Calculations on reacted NF3 (split into F2N (on Ge) and F (on Si)) on Si$_{0.5}$Ge$_{0.5}$(100) with all dimers as OH–Si–Ge–H, alternating in orientation along the row (adsorbed at a surface density of 0.82 × 10¹⁴ per cm²) with r2SCAN on r2SCAN+rVV10 geometries (remark: one random arrangement of the alloy; other products may be lower) yield a ΔE$_{vac}$ relative to the adsorbate-free surface of 0.62 eV.
With r2SCAN on HSE06 geometries, we obtain for Si on Zr's site next to Ti on Zr's site in monoclinic ZrO2 (P21/c) (charge -1, spin 1/2, about C1 symmetry, nucleus: O with 1 Ti at 2.06 Å and 3 Zr at 2.18 to 2.31 Å, 2.06 Å from the atom with the most spin) an eQV_zz/h at the ¹⁷O nucleus of -0.91 MHz and a site spin magnetisation (Voronoi-cell integration) of 0.006 electrons.
Calculations on an O atom (bonded to 3 Al at 1.74 to 1.79 Å; 4.7 Å into the amorphous Al2O3 from the electrode's outer plane) in a stack of a-Al$_2$O$_3$ between two TaN(001) contacts with LAK ΔSCF on r2SCAN geometries (remark: atoms' shifts narrowly missed their lab check; one small model of the interface; the stack has a lower, rebuilt form; the shift's zero is unsure by a few tenths of an eV) yield an O 1s binding energy shift relative to the average in amorphous Al$_2$O$_3$ at 3 to 5.5 Å from the metal of 0.37 eV.
With r²SCAN, we obtain for a Li–As defect pair ($\mathrm{Li_{i}}$–$\mathrm{As_{N}}$) in gallium(III) nitride (defect charge of +1) (remark: such values missed their lab check) an initial-state E$_B$(defective) − E$_B$(pristine) for N 1s, averaged over 2 atoms 2.4 Å from the defect center of 0.62 eV, an initial-state E$_B$(defective) − E$_B$(pristine) for N 1s, averaged over 2 atoms 2.7 Å from the defect center of 0.52 eV, a N 1s initial-state CLS (binding-energy scale, perfect-crystal reference) of one atom at a distance of 3.2 Å from the defect centre of 0.65 eV and a N 1s initial-state CLS (binding-energy scale, perfect-crystal reference) of one atom at a distance of 4.5 Å from the defect centre of 0.22 eV.
With HSE06-D3(BJ) on r2SCAN+rVV10 geometries, we obtain for one H$_2$ molecule on a freestanding defect-free 1H-MoS$_2$ single layer (in the van der Waals well) a theoretical Γ-point band gap (81-atom sheet supercell) of 2.17 eV.
Calculations on the reaction (CH3)2NNH2* → N(CH3)2* + NH2* on Rh(111) precovered with 6.0 Cl per nm² (1.01 nm² cell) with RPBE//rev-vdW-DF2 (remark: the layer rearranges into a higher form than its reference, and a lower one may exist; any barrier to entering the layer is left out) yield an E$_{TS}$ relative to the gas-phase reactant of 0.79 eV.
Calculations on gaseous IrBr2 (name: iridium dibromide) with G0W0@ωB97X-D3(BJ)//ωB97X-D3(BJ) (remark: not checked against measurements) yield a negative of the energy of occupied level 7 relative to vacuum, counted from the highest, degenerate levels grouped of 11.7 eV, a negative of the energy of occupied level 8 relative to vacuum, counted from the highest, degenerate levels grouped of 11.9 eV, a negative of the energy of occupied level 9 relative to vacuum, counted from the highest, degenerate levels grouped of 12.4 eV, a negative of the energy of occupied level 10 relative to vacuum, counted from the highest, degenerate levels grouped of 13.7 eV, a negative of the energy of occupied level 11 relative to vacuum, counted from the highest, degenerate levels grouped of 14.3 eV and a negative of the energy of occupied level 12 relative to vacuum, counted from the highest, degenerate levels grouped of 14.9 eV.
Calculations on the gas-phase dissociative ionization e⁻ + YCl3(NMe3) → YCl2(NMe3) + Cl⁺ + 2 e⁻ with r2SCAN-D4//ωB97X-D3(BJ) (remark: not checked against measurements) yield a thermodynamic threshold energy at 0 K of 18.73 eV.
Calculations on an O atom (bonded to 2 In and 2 Ga; to 1 In and 2 Ga without the defect; 3.64 Å from the defect) at an O vacancy holding one H (charge -1; as H on metal; the missing O was bonded to 2 In and 1 Ga; nearest metals In at 1.6 Å, Ga at 1.8 Å, In at 2.5 Å, Ga at 3.1 Å and Ga at 3.3 Å) in amorphous oxide of In and Ga in the atomic ratio 1:2 with r²SCAN (remark: such values missed their lab check; a learned potential made the glass; metals trap two of the electrons, and in HSE06 such forms are almost never as stable as charge +1) yield a ¹⁷O quadrupole coupling constant (C_Q) of -3.33 MHz and an EFG asymmetry parameter η of 0.44.
Calculations on the band of the antisymmetric N-H stretch of weakly hydrogen-bonded NH2 bonded to two Hf (one mode per cell) at the reacting site after the step N-H* + MoO2Cl2 → N-MoO2Cl* + HCl on aminated monoclinic-phase HfO$_2$(001) surface with 3.8 nm⁻² bridging NH$_2$ plus 3.8 nm⁻² bridging OH (supercell cross-section 1.1 nm²) with PBEsol (remark: such values missed their lab check in r2SCAN+rVV10; the product may have lower forms) yield a ν̃_harm of 3438 cm^-1.
With HSE06 ΔSCF on r2SCAN+rVV10 geometries, we obtain for a surface Al atom (bonded to 3 O, and to S of the adsorbate; 0.4 Å above the adsorbate-free surface's top heavy atom) beside adsorbed atomic S on Al$_2$O$_3$(0001) (α phase, clean surface) (adsorbed at a surface density of 0.73 × 10¹⁴ per cm²) (remark: its lab check passed, but had no case like this; its calibration, in a metal, may not carry over) an Al 2p3/2 binding energy (referenced to the vacuum level of the adsorbate-free surface, calibrated to one measured line) of 78.79 eV.
Calculations on polar orthorhombic (Pca21) ZrO$_2$ with Ge on 6.25% of the cation sites and Ti on 6.25% of the cation sites (stress-free, one Zr$_{28}$Ge$_2$Ti$_2$O$_{64}$ SQS, most favourable unconstrained ferroelectric reversal path identified in a cell of 32 f.u.) with HSE06 on r2SCAN+rVV10 geometries (remark: the polar phase is strongly distorted) yield a theoretical band gap (at the transition state) of 4.88 eV.
Calculations on a surface Cu atom (bonded to 9 Cu, and to Si of the adsorbate; 0.1 Å above the adsorbate-free surface's top heavy atom; one of 3 alike) beside the adsorbed product of the step SiHMe3 → SiMe3* + H* on clean (111) surface of copper (adsorbed at a surface density of 1.14 × 10¹⁴ per cm²) with r2SCAN ΔSCF on r2SCAN+rVV10 geometries (remark: its lab check passed, but had no case like this; the product may have lower forms) yield a Cu 2p3/2 core-level binding energy relative to E$_F$ (calibrated against one experimental peak) of 932.72 eV, a Cu 2p3/2 CLS relative to the substrate component of -0.08 eV, a ΔBE_initial(Cu 2p3/2) vs. substrate peak of -0.09 eV and a final-state contribution to the Cu 2p3/2 core-level shift relative to the substrate peak of 0.01 eV.
Calculations on gaseous Ru(CO)4(py) (name: tetracarbonyl(pyridine)ruthenium) with G0W0@ωB97X-D3(BJ)//ωB97X-D3(BJ) (remark: not checked against measurements) yield a negative of the energy of occupied level 19 relative to vacuum, counted from the highest, degenerate levels grouped of 18.5 eV, a negative of the energy of occupied level 20 relative to vacuum, counted from the highest, degenerate levels grouped of 18.8 eV, a negative of the energy of occupied level 21 relative to vacuum, counted from the highest, degenerate levels grouped of 21.5 eV, a negative of the energy of occupied level 22 relative to vacuum, counted from the highest, degenerate levels grouped of 25.2 eV, a negative of the energy of occupied level 23 relative to vacuum, counted from the highest, degenerate levels grouped of 26.2 eV and a negative of the energy of occupied level 24 relative to vacuum, counted from the highest, degenerate levels grouped of 30.2 eV.
Calculations on the second intermediate in the aqueous cleavage of the Si-O bond of SiF-O at a corner of the cage Si4O6, whose other corners bear H (a cluster model of SiO2) by water (helped by H3PO4) (3 further explicit waters, etchant at 1 mol/L, associative path; at this point: adduct) with ωB97M-V/SMD//B3LYP-D4 yield a Si–O(leaving group) Wiberg bond index of 0.47, a q$_{IAO}$(central Si) of 1.91 e and a q$_{IAO}$(leaving O) of -1.00 e.
Calculations on the etch step (*Ge)2(*GeH)Ge(CH3) + H2O(g) → (*Ge)2Ge(CH3)(OH) + *GeH2 (H2O breaking the Ge-Ge dimer bond) on (2×1) Ge(100) with one hydrogen atom chemisorbed on each atom of the surface dimers (supercell cross-section 1.28 nm²) with transition-state theory on r2SCAN+rVV10 (remark: this method missed its lab check on barriers) yield a log₁₀[r(1 Torr, 25 °C)/s⁻¹] for reaction from the gas phase (r per free site) of -17.4, a log₁₀[r(1 Torr, 250 °C)/s⁻¹] for reaction from the gas phase (r per free site) of -8.9, a log₁₀[r(1 Torr, 600 °C)/s⁻¹] for reaction from the gas phase (r per free site) of -4.2, a log10 of the rate constant in s⁻¹ for passage from the adsorbed state through the TS at 25 °C of -11.6 and a log10 of the rate constant in s⁻¹ for passage from the adsorbed state through the TS at 250 °C of -1.9.
Calculations on interstitial Cr in W2C (P-31m) with r²SCAN (remark: not checked against measurements) yield a Cr defect formation energy (reference: elemental bulk Cr) of 4.33 eV.
Calculations on polar orthorhombic (Pca21) Hf0.5Zr0.5O2 with uncompensated vacancies on 1.56% of the O sites ((001) film at 0% biaxial strain, one quasi-random Hf16Zr16O63 cell, uniform polarization reversal with oxygen crossing the cation planes, through Pbcm) with r2SCAN+rVV10 yield a volume per cation site (TS) of 32.43 Å^3 and a theoretical band gap (at the transition state) of 2.15 eV.
With r2SCAN+rVV10, we obtain for monoclinic (P21/c) ZrO2 with Sn on 6.25% of the cation sites (clamped to the polar phase's (001) plane at 0% biaxial strain, in its own lowest orientation, one quasi-random Zr30Sn2O64 cell) (remark: not checked against measurements) a direction-averaged clamped-strain static permittivity of 19.6, an out-of-plane static dielectric constant (constant strain, long axis parallel to the film normal, twofold axis perpendicular to it) of 16.3, an average high-frequency dielectric constant ε$_∞$ of 4.90, a lowest principal clamped static permittivity ε^S of 16.0, an intermediate principal clamped static permittivity ε^S of 21.0 and a largest principal static relative permittivity ε^S of 21.8.
Calculations on a N interstitial ($\mathrm{N_{i}}$) in monoclinic gallium(III) oxide (neutral charge state with 1 unpaired electron) with PBEsol yield a N self-force constant along the softest principal axis of 4.4 eV/Å², an on-site force constant of N along the intermediate principal axis of 28.8 eV/Å² and an on-site IFC of N (stiffest axis) of 45.7 eV/Å².
With RPBE, we obtain for CdS (P63mc) (wurtzite structure, in shear on (0001) along [2-1-10], other stresses relaxed) (remark: the same calculation in r2SCAN missed its lab check) a theoretical strength in shear τ$_{th}$ (first local maximum of the Cauchy stress) of 3.10 GPa.
With rev-vdW-DF2 on r2SCAN+rVV10 geometries, we obtain for the reaction Ge-Se + NH3 → Ge-NH2 + H-Se of one molecule with one Ge-Se bond in a-GeSe$_2$ (single typical site: bond length 2.4 Å, Ge under attack with 4 Se neighbors, departing Se with 2 Ge neighbors and a bond angle of 101°) (remark: barely checked against measurements; a learned potential made the glass; probably about 0.2 eV too low, to judge by coupled cluster on molecules; the highest of 2 saddles; a higher saddle may lie on the way) a barrier height ΔE‡ relative to the infinitely separated molecule and glass of 1.41 eV and a transition-state energy above the molecule's lowest state beside the bond of 1.10 eV.
With HSE06 on r2SCAN geometries, we obtain for an O atom (bonded to 2 Ga and 1 Zn; 3.01 Å from the defect) at interstitial H (charge -1; as a hydroxyl; nearest metals Zn at 2.2 Å, Ga at 2.2 Å, In at 2.7 Å, Zn at 2.8 Å and Ga at 3.1 Å) in amorphous oxide with a metal composition of In:Ga:Zn = 1:2:1 (remark: such values missed their lab check; a learned potential made the glass; metals trap two of the electrons, and in HSE06 such forms are almost never as stable as charge +1) a ¹⁷O quadrupole coupling constant (C_Q) of 3.26 MHz.
With RPBE//rev-vdW-DF2, we obtain for the decomposition of SiF$_2$I$_2$* into SiF$_2$I* and I* over Ni/Si-terminated NiSi(010) (lattice constants ordered b < a < c) (remark: the reactant is unbound in this method, so this means little) an activation energy from the adsorbed reactant of 0.19 eV.